First-principles data

BH<sub>2</sub>Cl(ads) → BH<sub>2</sub>(ads) + Cl(ads) on the Ni(111) surface / rev-vdW-DF2 / transition-state B–Cl bond length for the bond being broken: 2.06 Å / magnitude of the imaginary vibrational wavenumber at the saddle point, slab kept rigid: 98 cm-1 / transition-state net Bader charge of the adsorbate: -0.41 e / ZPE correction to the forward barrier: -0.02 eV
amorphous gallium zinc oxide with an atomic Ga:Zn ratio of 1:5, O atom (bonded to 1 Ga and 2 Zn; 3.29 Å from the defect) at an O vacancy holding two H (charge +2; as one H on metal and a hydroxyl; the missing O was bonded to 4 Zn; nearest metals Zn at 2.1 Å, Zn at 2.2 Å, Zn at 2.3 Å, Zn at 2.8 Å and Zn at 3.7 Å) / r2SCAN (remark: not checked against measurements; a learned potential made the glass; without the cell's charged background, about 0.2 eV higher per unit of positive charge; with the core hole its sign may differ) / initial-state O 1s core-level shift (CLS) from the mean O binding energy in the defect-free film: 0.12 eV / defect-induced initial-state shift in the O 1s binding energy of the same atom: 0.47 eV